Calculated properties

Task: estimate the r2SCAN+rVV10 result for monoclinic Ti$_{2}$ZrSeS$_{5}$ (space group Cm).
Answer: density 3.736 g/cm³, mean nearest-neighbour (NN) spacing 2.458 Å, a 6.103 Å, unit-cell parameter b 10.59 Å, c 5.860 Å and conventional unit cell angle β 90.46 degrees